compound  system  functional  remark  harmonic O-H stretch wavenumber [cm-1]  O-H bond length [Å]  Bader charge of H [e]
low-density amorphous InGaZnO4 (mass density 4.75 g/cm³) containing an H_i defect  charge state -1, OH group bound to Ga (1.88 Å) and In (2.14 Å) through O, H···O distance to the next O 1.59 Å  r2SCAN meta-GGA  a learned potential made the glass; this method's wavenumbers just missed their lab check  2952  1.002  0.63